Simulation summary

HSE06 gives manganese substituting for titanium in anatase (O$_2$Ti) (charge -2, spin 5/2, about D2d symmetry, nucleus: Mn with 6 O at 2.05 to 2.19 Å, part of the defect and with the most spin) (remark: transition-metal guests' couplings missed their lab check; the orbital term is left out, and may be large) an A$_{iso}$(⁵⁵Mn) of -159 MHz and an A$_{aniso}$(⁵⁵Mn) (A∥ = A$_{iso}$ + 2A_aniso) of 0.46 MHz.
DD-PBE0 on HSE06 geometries predicts that manganese substituting for aluminum in AlN (charge +2, spin 1, about C3v symmetry, nucleus: Mn with 4 N at 1.80 to 1.81 Å, part of the defect and with the most spin) (remark: transition-metal guests' couplings missed their lab check; the orbital term is left out, and may be large) has an A$_{iso}$(⁵⁵Mn) of -76.1 MHz and an A$_{aniso}$(⁵⁵Mn) (A∥ = A$_{iso}$ + 2A_aniso) of 9.39 MHz.
HSE06 predicts that manganese substituting for silicon in β-CSi (3C polytype, charge -2, spin 5/2, about Td symmetry, nucleus: Mn with 4 C at 2.06 Å, part of the defect and with the most spin) (remark: transition-metal guests' couplings missed their lab check; the orbital term is left out, and may be large) has an A$_{iso}$(⁵⁵Mn) of -73.8 MHz and an A$_{aniso}$(⁵⁵Mn) (A∥ = A$_{iso}$ + 2A_aniso) of 0.00 MHz.
r²SCAN on HSE06 geometries gives a manganese substitutional in cubic C (Fd$\bar{3}$m) (charge 0, spin 1/2, about D2d symmetry, nucleus: Mn with 12 C at 1.76 to 2.57 Å, part of the defect and with the most spin) (remark: transition-metal guests' couplings missed their lab check; the orbital term is left out, and may be large) an A$_{iso}$(⁵⁵Mn) of 20.5 MHz and an A$_{aniso}$(⁵⁵Mn) (A∥ = A$_{iso}$ + 2A_aniso) of 119 MHz.
HSE06 gives manganese substituting for hafnium in tetragonal HfO$_4$Si (I4$_1$/amd) (charge +1, spin 2, about Cs symmetry, nucleus: Mn with 6 O at 1.89 to 2.10 Å, part of the defect and with the most spin) (remark: transition-metal guests' couplings missed their lab check; the ground state is unsure; the orbital term is left out, and may be large) an A$_{iso}$(⁵⁵Mn) of -105 MHz and an A$_{aniso}$(⁵⁵Mn) (A∥ = A$_{iso}$ + 2A_aniso) of 4.15 MHz.
DD-PBE0 on HSE06 geometries predicts that Mn on Ga's site next to Sc on Ga's site in wurtzite GaN (P63mc) (charge 0, spin 2, about Cs symmetry, nucleus: Mn with 4 N at 1.92 to 2.04 Å, part of the defect and with the most spin) (remark: transition-metal guests' couplings missed their lab check; the orbital term is left out, and may be large) has an A$_{iso}$(⁵⁵Mn) of -96.0 MHz and an A$_{aniso}$(⁵⁵Mn) (A∥ = A$_{iso}$ + 2A_aniso) of 21.3 MHz.
PBEsol on HSE06 geometries predicts that manganese substituting for tin in rutile O$_2$Sn (P4$_2$/mnm) (charge 0, spin 3/2, about D2h symmetry, nucleus: Mn with 6 O at 1.94 to 1.96 Å, part of the defect and with the most spin) (remark: transition-metal guests' couplings missed their lab check; the orbital term is left out, and may be large) has an A$_{iso}$(⁵⁵Mn) of -119 MHz and an A$_{aniso}$(⁵⁵Mn) (A∥ = A$_{iso}$ + 2A_aniso) of 5.41 MHz.
PBEsol on HSE06 geometries predicts that Mn on B's site in BN (F-43m) (charge -1, spin 5/2, about Td symmetry, nucleus: Mn with 4 N at 1.86 Å, part of the defect and with the most spin) (remark: transition-metal guests' couplings missed their lab check; the orbital term is left out, and may be large) has an A$_{iso}$(⁵⁵Mn) of -65.7 MHz and an A$_{aniso}$(⁵⁵Mn) (A∥ = A$_{iso}$ + 2A_aniso) of 0.00 MHz.
r²SCAN on HSE06 geometries gives interstitial Mn in diamond-cubic Ge (Fd-3m) (at the measured lattice, charge +1, spin 2, about C3v symmetry, nucleus: Mn with 10 Ge at 2.46 to 2.89 Å, part of the defect and with the most spin) (remark: transition-metal guests' couplings missed their lab check; the orbital term is left out, and may be large) an A$_{iso}$(⁵⁵Mn) of -59.3 MHz and an A$_{aniso}$(⁵⁵Mn) (A∥ = A$_{iso}$ + 2A_aniso) of -13.3 MHz.